| Compound | Symmetry | System | Functional | Remark | Result |
|---|---|---|---|---|---|
| copper dialuminide | I4/mcm, no. 140 | free-standing (110) nanofilm (thickness 0.99 nm), atomic layers: 9, termination: Al on both faces, as-cut spacing to next Al layer: 1.35 Å, adsorbate: ordered F on top face, coverage: 4.9 atoms/nm², temperature: 300 K, transport direction: [001], projection: atomic spheres | r²SCAN | - | fraction of the ballistic conductance carried by layer 6 from the top (Al) 5.1 %; fraction of the ballistic conductance carried by layer 7 from the top (Cu) 28.4 %; fraction of the ballistic conductance carried by layer 8 from the top (Al) 4.6 %; fraction of the ballistic conductance carried by layer 9 from the top (Al) 10.9 % |
| cobalt monosilicide | P2_13, no. 198 | free-standing (100) nanofilm (thickness 1.31 nm), 24-atomic-layer slab, Co/Si termination on both sides, each cleaved 0.87 Å above the next Co/Si layer, in-plane current along the more conductive <100> direction at 300 K, from atomic-sphere projections | r²SCAN | magnetic here, unlike the bulk, perhaps spuriously; functionals differ widely on its moments | fraction of the ballistic conductance carried by layer 7 from the top (Si) 0.6 %; fraction of the ballistic conductance carried by layer 8 from the top (Co) 8.7 %; fraction of the ballistic conductance carried by layer 9 from the top (Co) 7.2 %; fraction of the ballistic conductance carried by layer 10 from the top (Si) 0.4 %; fraction of the ballistic conductance carried by layer 11 from the top (Si) 0.4 %; fraction of the ballistic conductance carried by layer 12 from the top (Co) 4.6 % |
| tungsten carbide | P-6m2, no. 187 | free-standing (0001) nanofilm (thickness 2.98 nm), 21 atomic layers, W-terminated on both sides, T = 300 K, transport along [11-20], projected onto atomic spheres | r²SCAN | - | fraction of the ballistic conductance carried by layer 7 from the top (W) 5.8 %; fraction of the ballistic conductance carried by layer 8 from the top (C) 1.0 %; fraction of the ballistic conductance carried by layer 9 from the top (W) 6.0 %; fraction of the ballistic conductance carried by layer 10 from the top (C) 1.1 %; fraction of the ballistic conductance carried by layer 11 from the top (W) 6.2 % |
| Ir | Fm-3m | free-standing 1.16 nm thick (100) film, 6 atomic layers, with 6.7 O atoms/nm² adsorbed in an ordered layer on the top face, 300 K, current along [011], by projection on atomic spheres | r²SCAN | - | G_layer/G_total (ballistic, layer 6 from the top) 19.3 % |
| nickel monosilicide | Pnma, no. 62 | free-standing (100) nanofilm (thickness 3.07 nm), 48 atomic layers thick, Si surface and Ni subsurface layers 0.87 Å apart on each side before relaxation, [010] transport at 300 K, resolved by projection onto atom-centered spheres | r²SCAN | - | fraction of the ballistic conductance carried by layer 7 from the top (Ni) 3.6 %; fraction of the ballistic conductance carried by layer 8 from the top (Si) 0.7 %; fraction of the ballistic conductance carried by layer 9 from the top (Si) 0.8 %; fraction of the ballistic conductance carried by layer 10 from the top (Ni) 3.1 %; fraction of the ballistic conductance carried by layer 11 from the top (Ni) 3.0 %; fraction of the ballistic conductance carried by layer 12 from the top (Si) 0.7 % |
| niobium arsenide | I4_1md, no. 109 | free-standing (001) nanofilm (thickness 1.18 nm), asymmetric slab of 8 atomic layers, ordered O adlayer (8.3 atoms/nm²) on the Nb-terminated top surface, T = 300 K, transport along the higher-conductance in-plane <100> direction, projected onto atomic spheres | r²SCAN | - | proportion of the total ballistic conductance G_bal in the oxygen adlayer 2.1 %; fraction of the ballistic conductance carried by layer 1 from the top (Nb) 43.4 %; fraction of the ballistic conductance carried by layer 2 from the top (As) 2.6 %; fraction of the ballistic conductance carried by layer 3 from the top (Nb) 13.4 %; fraction of the ballistic conductance carried by layer 4 from the top (As) 1.5 %; fraction of the ballistic conductance carried by layer 5 from the top (Nb) 9.3 % |
| nickel monoaluminide | Pm-3m, no. 221 | free-standing (111) nanofilm (thickness 1.73 nm), 21 atomic layers, Al-terminated on both sides, T = 300 K, transport along [10-1], projected onto atomic spheres | r²SCAN | - | fraction of the ballistic conductance carried by layer 1 from the top (Al) 1.3 %; fraction of the ballistic conductance carried by layer 2 from the top (Ni) 7.5 %; fraction of the ballistic conductance carried by layer 3 from the top (Al) 1.0 %; fraction of the ballistic conductance carried by layer 4 from the top (Ni) 9.3 %; fraction of the ballistic conductance carried by layer 5 from the top (Al) 0.7 %; fraction of the ballistic conductance carried by layer 6 from the top (Ni) 9.3 % |
| molybdenum disilicide | I4/mmm, no. 139 | free-standing (001) nanofilm (thickness 1.17 nm), 9 atomic layers, Si termination top and bottom, bulk-truncated d_12(Si–Mo) = 1.29 Å, ordered O adatoms (9.7 nm⁻²) on the top face only, 300 K, I ∥ [010], site-projected within atomic spheres | r²SCAN | partly reconstructed from the ideal cut | proportion of the total ballistic conductance G_bal in the oxygen adlayer 3.2 %; fraction of the ballistic conductance carried by layer 1 from the top (Si) 1.4 %; fraction of the ballistic conductance carried by layer 2 from the top (Mo) 31.6 %; fraction of the ballistic conductance carried by layer 3 from the top (Si) 1.1 %; fraction of the ballistic conductance carried by layer 4 from the top (Si) 1.3 %; fraction of the ballistic conductance carried by layer 5 from the top (Mo) 22.2 % |
| ruthenium | P6_3/mmc, no. 194 | free-standing (11-20) nanofilm (thickness 0.95 nm), 7-layer slab at 300 K, current in the [0001] direction, from site projections within atomic spheres | r²SCAN | magnetic here, unlike the bulk, perhaps spuriously; functionals differ widely on its moments | G_layer/G_total (ballistic, layer 1 from the top) 17.3 %; G_layer/G_total (ballistic, layer 2 from the top) 14.0 %; G_layer/G_total (ballistic, layer 3 from the top) 12.8 %; G_layer/G_total (ballistic, layer 4 from the top) 11.8 % |
| tantalum nitride | P-6m2, no. 187 | free-standing [2-1-10] NW (diameter 1.14 nm), 28 atoms/cell, cell formula Ta14N14, 300 K, I ∥ wire axis, site-projected within atomic spheres | r²SCAN | magnetic here, unlike the bulk, perhaps spuriously | fraction of the ballistic conductance carried by undercoordinated atoms 70.0 % |
| rhodium metal | Fm-3m, no. 225 | free-standing (100) nanofilm (thickness 1.33 nm), 7-layer slab at 300 K, current in the [011] direction, from site projections within atomic spheres | r²SCAN | - | G_layer/G_total (ballistic, layer 1 from the top) 16.2 %; G_layer/G_total (ballistic, layer 2 from the top) 13.9 %; G_layer/G_total (ballistic, layer 3 from the top) 12.7 %; G_layer/G_total (ballistic, layer 4 from the top) 14.5 % |
| cobalt disilicide | Fm-3m, no. 225 | free-standing (111) nanofilm (thickness 0.61 nm), 6 atomic layers, Si termination top and bottom, bulk-truncated d_12(Si–Co) = 0.77 Å, ordered O adatoms (8.2 nm⁻²) on the top face only, 300 K, I ∥ [10-1], site-projected within atomic spheres | r²SCAN | - | fraction of the ballistic conductance carried by layer 6 from the top (Si) 6.9 % |
| zirconium nitride | Fm-3m, no. 225 | free-standing [110] NW (diameter 0.81 nm), 14 atoms/cell, cell formula Zr7N7, 300 K, I ∥ wire axis, site-projected within atomic spheres | r²SCAN | magnetic here, unlike the bulk, perhaps spuriously; a lower magnetic state may have been missed | fraction of the ballistic conductance carried by undercoordinated atoms 75.0 % |
| silver | Fm-3m, no. 225 | free-standing (111) nanofilm (thickness 3.08 nm), 13-layer slab at 300 K, current in the [10-1] direction, from site projections within atomic spheres | r²SCAN | - | G_layer/G_total (ballistic, layer 1 from the top) 7.7 %; G_layer/G_total (ballistic, layer 2 from the top) 7.6 %; G_layer/G_total (ballistic, layer 3 from the top) 7.7 %; G_layer/G_total (ballistic, layer 4 from the top) 7.7 %; G_layer/G_total (ballistic, layer 5 from the top) 7.7 %; G_layer/G_total (ballistic, layer 6 from the top) 7.7 % |
| PtSi | Pnma | free-standing 0.86 nm diameter [010] nanowire, 14 atoms per repeat, as Pt7Si7, 300 K, current along the wire, by projection on atomic spheres | r²SCAN | partly reconstructed from the ideal cut | fraction of the ballistic conductance carried by undercoordinated atoms 87.0 % |
| RuAl | Pm-3m | free-standing 1.04 nm thick (100) film, 7 atomic layers, both faces Al-terminated, with 5.6 H atoms/nm² adsorbed in an ordered layer on the top face, 300 K, current along [010], by projection on atomic spheres | r²SCAN | - | fraction of the ballistic conductance carried by layer 6 from the top (Ru) 18.1 %; fraction of the ballistic conductance carried by layer 7 from the top (Al) 1.1 % |
| CoAl | Pm-3m | free-standing 0.8 nm thick (110) film, 4 atomic layers, with 8.9 O atoms/nm² adsorbed in an ordered layer on the top face, 300 K, current along [001], by projection on atomic spheres | GGA-PBEsol | - | proportion of the total ballistic conductance G_bal in the oxygen adlayer 4.5 %; ballistic conductance projected onto layer 1 from the top (Al + Co), normalized to the total 31.8 %; ballistic conductance projected onto layer 2 from the top (Al + Co), normalized to the total 23.2 %; ballistic conductance projected onto layer 3 from the top (Al + Co), normalized to the total 15.3 %; ballistic conductance projected onto layer 4 from the top (Al + Co), normalized to the total 25.2 % |
| Cu | Fm-3m | free-standing 0.62 nm thick (111) film, 3 atomic layers, with 9 H atoms/nm² adsorbed in an ordered layer on the top face, 300 K, current along [10-1], by projection on atomic spheres | r²SCAN | - | proportion of the total ballistic conductance G_bal in the hydrogen adlayer 1.9 %; G_layer/G_total (ballistic, layer 1 from the top) 32.9 %; G_layer/G_total (ballistic, layer 2 from the top) 30.9 %; G_layer/G_total (ballistic, layer 3 from the top) 34.2 % |
| MoP | P-6m2 | free-standing 0.84 nm thick (10-10) film, 6 atomic layers, unlike faces with the top one P-terminated, with 9.7 Cl atoms/nm² adsorbed in an ordered layer on the top face, 300 K, current along [0001], by projection on atomic spheres | r²SCAN | the adsorbed atoms are so close that they probably repel and overlap | fraction of the ballistic conductance carried by layer 6 from the top (Mo) 40.0 % |
| AlIr | Pm-3m, no. 221 | free-standing (110) nanofilm (thickness 1.06 nm), 5 layers of atoms, upper face decorated with ordered chlorine adatoms (7.9 nm⁻²), J ∥ [001], T = 300 K, decomposed by projected weight in spheres around the atoms | r²SCAN | the adsorbed atoms are so close that they probably repel and overlap | proportion of the total ballistic conductance G_bal in the chlorine adlayer 2.0 %; ballistic conductance projected onto layer 1 from the top (Al + Ir), normalized to the total 17.4 %; ballistic conductance projected onto layer 2 from the top (Al + Ir), normalized to the total 17.2 %; ballistic conductance projected onto layer 3 from the top (Al + Ir), normalized to the total 14.4 %; ballistic conductance projected onto layer 4 from the top (Al + Ir), normalized to the total 19.2 %; ballistic conductance projected onto layer 5 from the top (Al + Ir), normalized to the total 29.8 % |
| Mo | Im-3m | free-standing 2.28 nm thick (111) film, 25 atomic layers, 300 K, current along [10-1], by projection on atomic spheres | r²SCAN | - | G_layer/G_total (ballistic, layer 7 from the top) 3.2 %; G_layer/G_total (ballistic, layer 8 from the top) 4.3 %; G_layer/G_total (ballistic, layer 9 from the top) 3.5 %; G_layer/G_total (ballistic, layer 10 from the top) 4.5 %; G_layer/G_total (ballistic, layer 11 from the top) 3.8 %; G_layer/G_total (ballistic, layer 12 from the top) 4.2 % |
| AlPt | P2_13, no. 198 | free-standing (111) nanofilm (thickness 1.13 nm), thickness: 16 atomic layers, faces: nonequivalent, top termination: Pt, cut 0.87 Å above the next Al layer, T: 300 K, current direction: [10-1], projection: atomic spheres | r²SCAN | - | fraction of the ballistic conductance carried by layer 7 from the top (Pt) 14.0 %; fraction of the ballistic conductance carried by layer 8 from the top (Al) 0.5 %; fraction of the ballistic conductance carried by layer 9 from the top (Pt) 4.7 %; fraction of the ballistic conductance carried by layer 10 from the top (Al) 1.9 %; fraction of the ballistic conductance carried by layer 11 from the top (Pt) 14.5 %; fraction of the ballistic conductance carried by layer 12 from the top (Al) 0.9 % |
| NiSi2 | Fm-3m | free-standing 1.24 nm thick (111) film, 12 atomic layers, both faces Si-terminated and cut 0.78 Å above the next Ni layer, with 8 Cl atoms/nm² adsorbed in an ordered layer on the top face, 300 K, current along [10-1], by projection on atomic spheres | r²SCAN | - | proportion of the total ballistic conductance G_bal in the chlorine adlayer 3.0 %; fraction of the ballistic conductance carried by layer 1 from the top (Si) 4.4 %; fraction of the ballistic conductance carried by layer 2 from the top (Ni) 14.6 %; fraction of the ballistic conductance carried by layer 3 from the top (Si) 3.3 %; fraction of the ballistic conductance carried by layer 4 from the top (Si) 3.8 %; fraction of the ballistic conductance carried by layer 5 from the top (Ni) 14.0 % |